Computed values

We ran DD-PBE0 on F_i in low-density a-InGaZnO₄ (ρ = 4.75 g/cm³) (site where it relaxes to a fluoride ion in the -1 charge state, F coordinated to Zn (1.95 Å) and In (2.25 Å), Fermi level at the CBM, relative to ½F₂) (remark: a learned potential made the glass; not checked against measurements; one site in one model) and found that its defect formation energy, q = -1 is -3.68 eV.

When an O atom (neighbours Ga at 1.86 Å (which has 4 O), Ga at 1.99 Å (4 O), In at 2.05 Å (4 O); 2.4 Å from the defect) at an O vacancy holding two H (charge 0; as two H on metals; the missing O was bonded to 3 In and 1 Ga; nearest metals In at 2.2 Å, In at 2.2 Å, In at 2.2 Å, Ga at 2.3 Å and In at 3.1 Å) in amorphous InGaZnO_x (In/Ga/Zn molar ratio 4/1/1) is calculated with r2SCAN ΔSCF (remark: not checked against measurements; a learned potential made the glass), the O 1s core-level shift (CLS) from the mean O binding energy in the pristine film is 0.21 eV.